{"formula": "Si(100)-(2×1), with one Br on each dimer atom", "case": "etch step (*Si)2(*SiBr)SiBr + H2O(g) → (*Si)2SiBr(OH) + *SiHBr (H2O breaking the Si-Si dimer bond), 1.18 nm² cell", "xc": "r²SCAN+rVV10", "zero-point energy correction to the barrier relative to the adsorbed reactant [eV]": -0.07, "ZPE correction to the transition-state energy relative to the separated reactants [eV]": -0.06, "vibrational zero-point correction to ΔE_ads of the unreacted molecule [eV]": 0.02, "ZPE correction to the reaction energy (separated reactants → product) [eV]": 0.02}
{"formula": "OH-covered SiO2 (101) surface (α-cristobalite model) with 4.9 (Si-O)3Si-OH groups per nm²", "case": "etch step (*CH2)(*O)2SiF + HCl(g) → (*O)2SiClF + *CH3 (HCl breaking the Si-C back bond; CH2 in place of one of the site's O neighbours), cell area 1.63 nm²", "xc": "r²SCAN+rVV10", "ZPE correction to the activation energy from the adsorbed state [eV]": -0.02, "zero-point energy correction to the transition-state energy, relative to the separated reactants [eV]": 0.04, "change in zero-point energy on adsorption, before reaction [eV]": 0.06, "zero-point energy correction to the reaction energy, from separated reactants to product [eV]": 0.16}